We ran r2SCAN meta-GGA on Sr₄₁Zn₁₉ (space group P2/m) and found that its ΔHf is -0.10 eV/atom.
We ran r2SCAN meta-GGA on Sb₄Ta₅ (space group I4/m) and found that its ΔHf is -0.21 eV/atom.